[PBEsol] InScYN3 (space group #44), [001] axis strained uniaxially by -1.5%: longest distance from Sc to its first shell of neighbours = 2.359 Å, mean transverse strain = 0.357 %
[r2SCAN] Al2ScLaO6 (space group #44), -1.6% (001) biaxial strain: longest distance from Sc to its first shell of neighbours = 2.185 Å, strain normal to the (001) plane = 0.970 %
[r2SCAN] ordered Y3Sc0.5In0.5N4 (space group #10), -0.5% (100) biaxial strain: longest distance from Sc to its first shell of neighbours = 2.361 Å, strain normal to the (100) plane = 0.324 %
[r2SCAN] HfScRu (space group Pmmm): longest distance from Sc to its first shell of neighbours = 3.238 Å
[r2SCAN] Sc2TiO5 (space group Cmcm): longest distance from Sc to its first shell of neighbours = 2.244 Å
[r2SCAN] CrB-type ScSi (space group #63), +1% (100) biaxial strain: longest distance from Sc to its first shell of neighbours = 2.962 Å, strain normal to the (100) plane = -0.664 %
[r2SCAN] Cu6Sc2Ge (space group #12), P = 9 GPa: longest distance from Sc to its first shell of neighbours = 3.324 Å, change in volume = -6.149 %
[r2SCAN] Sc2GeO5 (space group #15), [010] axis strained uniaxially by -1%: longest distance from Sc to its first shell of neighbours = 2.199 Å, mean transverse strain = 0.302 %
[PBEsol] RuFe2Sc3Si3 (space group #38), -2.4% (001) biaxial strain: longest distance from Sc to its first shell of neighbours = 2.956 Å, strain normal to the (001) plane = 1.920 %
[PBEsol] Sc6IrCo5 (space group Cmmm), +4.5% uniaxial strain along [001]: longest distance from Sc to its first shell of neighbours = 3.298 Å, mean transverse strain = -1.550 %
[HSE06] Sc4N2Te3 (space group #62), [100] axis strained uniaxially by +3%: longest distance from Sc to its first shell of neighbours = 2.106 Å, mean transverse strain = -0.773 %
[r2SCAN] ZrSc4O (space group #15), [100] axis strained uniaxially by +1.5%: longest distance from Sc to its first shell of neighbours = 2.272 Å, mean transverse strain = -0.376 %